Calculated properties

crystal, symmetry, system, functional, remark, "orbital contribution to the transverse MR ratio (3-axis avg., B·λ = 100 T·nm) [%]", "orbital contribution to the transverse MR ratio (3-axis avg., B·λ = 1000 T·nm) [%]", "relative resistivity change from orbital motion in a longitudinal magnetic field, averaged over three axes at Bℓ = 100 T nm [%]", "relative resistivity change from orbital motion in a longitudinal magnetic field, averaged over three axes at Bℓ = 1000 T nm [%]"
Lu7Pd2Te2, Imm2, "r2SCAN structure, axes a < c < b", HSE06 + Boltzmann transport with a constant mean free path, not checked against measurements, 2.2, 80, 1.0, 30